| Compound | System | Theory | Remark | Result |
|---|---|---|---|---|
| W (110), bare | Mo(CO)6 adsorbed on a full inhibitor layer of bis(dimethylamino)dimethylsilane (bound by SiMe2(NMe2)2 → SiC4H12N* + C2H6N*; 1.3 per nm²), in-plane cell area 1.48 nm², pressure of the gas 10 Pa | transition-state theory on rev-vdW-DF2//r2SCAN+rVV10 | not checked against measurements; it binds more strongly between the inhibitors; with estimated vibrations | log10(θ) at adsorption-desorption equilibrium for the intact molecule, 250 °C, reactions ignored -10.0 |
| NH2/NH-terminated amorphous Si3N4 (4.3 NH2/nm², 4.3 NH/nm²) | bis(cyclopentadienyl)dihydridomolybdenum adsorbed on a full inhibitor layer of acetylacetone (enol) (bound by Hacac + NH2* → C5H7O2* + NH3; 3.4 per nm²), in-plane cell area 1.16 nm², pressure of the gas 10 Pa | transition-state theory on optB88-vdW//r2SCAN+rVV10 | not checked against measurements; one patch of a glass that a learned potential made; the slab has a lower form; with estimated vibrations | log10(θ) at adsorption-desorption equilibrium for the intact molecule, 250 °C, reactions ignored -6.0 |
| Pt (111), bare | MoCl5 adsorbed on a full inhibitor layer of trimethoxy(propyl)silane (bound by Si(nPr)(OMe)3 → SiC6H15O3* + ½ H2; 1.8 per nm²), less one molecule per cell,, in-plane cell area 1.67 nm², pressure of the gas 10 Pa | transition-state theory on r2SCAN+rVV10 | not checked against measurements; with estimated vibrations | log10(θ) at adsorption-desorption equilibrium for the intact molecule, 400 °C, reactions ignored 0.0 |
| Ru (0001), bare | tetrakis(dimethylamido)hafnium adsorbed on a full inhibitor layer of 1,2,4-triazole (bound by triazole → C2H3N3*; 3.8 per nm²), in-plane cell area 1.57 nm², pressure of the gas 10 Pa | transition-state theory on optB88-vdW//r2SCAN+rVV10 | not checked against measurements; with estimated vibrations | log10(θ) at adsorption-desorption equilibrium for the intact molecule, 250 °C, reactions ignored -6.1 |
| a-SiO2 with a surface OH coverage of 4.1 per nm² | bis(tert-butylimido)bis(dimethylamido)molybdenum adsorbed on a full inhibitor layer of butylphosphonic acid (bound by BuPO3H2 + OH* → PC4H10O3* + H2O; 3.4 per nm²), in-plane cell area 1.45 nm², pressure of the gas 10 Pa | transition-state theory on optB88-vdW//r2SCAN+rVV10 | not checked against measurements; one patch of a glass that a learned potential made; the slab has a lower form; with estimated vibrations | log10(θ) at adsorption-desorption equilibrium for the intact molecule, 250 °C, reactions ignored -3.6 |
| clean TiN(100) surface | (2,4-dimethylpentadienyl)(ethylcyclopentadienyl)ruthenium adsorbed on a full inhibitor layer of acetic acid (bound by AcOH → C2H3O2* + ½ H2; 5.6 per nm²), less one molecule per cell,, in-plane cell area 1.78 nm², pressure of the gas 10 Pa | transition-state theory on rev-vdW-DF2//r2SCAN+rVV10 | not checked against measurements; with estimated vibrations | log10(θ) at adsorption-desorption equilibrium for the intact molecule, 250 °C, reactions ignored -6.1 |
| amorphous HfO2 with 6.7 OH per nm² | tetrakis(dimethylamido)hafnium adsorbed on a full inhibitor layer of ethanol (bound by EtOH + OH* → C2H5O* + H2O; 5.9 per nm²), 1.19 nm² cell, gas at 10 Pa | transition-state theory on rev-vdW-DF2//r2SCAN+rVV10 | not checked against measurements; one patch of a glass that a learned potential made; with estimated vibrations | log10(θ) at adsorption-desorption equilibrium for the intact molecule, 250 °C, reactions ignored -9.5 |
| Mo (110), bare | MoCl5 adsorbed on a full inhibitor layer of diethyl disulfide (bound by Et2S2 → 2 C2H5S*; 2.6 per nm²), less one molecule per cell,, in-plane cell area 1.54 nm², pressure of the gas 10 Pa | transition-state theory on rev-vdW-DF2//r2SCAN+rVV10 | not checked against measurements; the inhibitors move aside, over an unknown barrier; with estimated vibrations | log10(θ) at adsorption-desorption equilibrium for the intact molecule, 400 °C, reactions ignored 0.0 |
| hydroxylated monoclinic ZrO2 (-111) surface with a bridging OH density of 4.5 nm⁻² | butanethiol adsorbed, in-plane cell area 1.33 nm², pressure of the gas 10 Pa | transition-state theory on ωB97M-V//r2SCAN+rVV10 | not checked against measurements; includes a rearrangement of the surface | log10(θ) at adsorption-desorption equilibrium for the intact molecule, 250 °C, reactions ignored -3.6 |
| Si(100)-(2×1) with Cl-Si-Si-Cl surface dimers (one Cl per dimer atom) | SiCl4 adsorbed, in-plane cell area 1.18 nm², pressure of the gas 10 Pa | transition-state theory on rev-vdW-DF2//r2SCAN+rVV10 | not checked against measurements | log10(θ) at adsorption-desorption equilibrium for the intact molecule, 250 °C, reactions ignored -10.0 |
| a-Al2O3 with a surface OH coverage of 7.2 per nm² | acetone adsorbed, in-plane cell area 1.11 nm², pressure of the gas 10 Pa | transition-state theory on rev-vdW-DF2//r2SCAN+rVV10 | not checked against measurements; includes a surface proton's move; one patch of a glass that a learned potential made; the slab has a lower form | log10(θ) at adsorption-desorption equilibrium for the intact molecule, 250 °C, reactions ignored -4.7 |
| bare Cu(111) | (cyclopentadienyl)tris(dimethylamido)hafnium adsorbed on a full inhibitor layer of acetic acid (bound by AcOH → C2H3O2* + ½ H2; 6.7 per nm²), 1.48 nm² cell, gas at 10 Pa | transition-state theory on rev-vdW-DF2//r2SCAN+rVV10 | not checked against measurements; with estimated vibrations | log10(θ) at adsorption-desorption equilibrium for the intact molecule, 250 °C, reactions ignored -11.3 |
| clean C54-TiSi2(001) surface | Hf(NO3)4 adsorbed, in-plane cell area 1.57 nm², pressure of the gas 10 Pa | transition-state theory on r2SCAN+rVV10 | not checked against measurements; a lower, reacted state exists; a structure isn't fully relaxed; includes a rearrangement of the surface; the slab has a lower form | log10(θ) at adsorption-desorption equilibrium for the intact molecule, 250 °C, reactions ignored 0.0 |
| a-TiO2 with a surface OH coverage of 4.1 per nm² | HfCl4 adsorbed on a full inhibitor layer of acetic acid (bound by AcOH + OH* → C2H3O2* + H2O; 4.1 per nm²), less one molecule per cell,, in-plane cell area 1.46 nm², pressure of the gas 10 Pa | transition-state theory on optB88-vdW//r2SCAN+rVV10 | not checked against measurements; one patch of a glass that a learned potential made; with estimated vibrations | log10(θ) at adsorption-desorption equilibrium for the intact molecule, 250 °C, reactions ignored -1.8 |
| a-Ta2O5 with a surface OH coverage of 4.7 per nm² | (cyclopentadienyl)trimethoxohafnium adsorbed, in-plane cell area 1.27 nm², pressure of the gas 10 Pa | transition-state theory on optB88-vdW//r2SCAN+rVV10 | not checked against measurements; includes a rearrangement of the surface; one patch of a glass that a learned potential made; the slab has a lower form | log10(θ) at adsorption-desorption equilibrium for the intact molecule, 250 °C, reactions ignored -0.9 |
| Cu2O(100) slab with 5.6 bridge-bonded OH per nm² (native Cu oxide model) | (1,3-cyclohexadiene)(p-cymene)ruthenium adsorbed, in-plane cell area 1.43 nm², pressure of the gas 10 Pa | transition-state theory on optB88-vdW//r2SCAN+rVV10 | not checked against measurements; crowded by its periodic images | log10(θ) at adsorption-desorption equilibrium for the intact molecule, 250 °C, reactions ignored -2.2 |
| amorphous WO3 with 4.1 OH per nm² (a model of tungsten's native oxide) | tetrakis(dimethylamido)hafnium adsorbed, 1.46 nm² cell, gas at 10 Pa | transition-state theory on HSE06-D3(BJ)//r2SCAN+rVV10 | not checked against measurements; one patch of a glass that a learned potential made | log10(θ) at adsorption-desorption equilibrium for the intact molecule, 250 °C, reactions ignored -3.0 |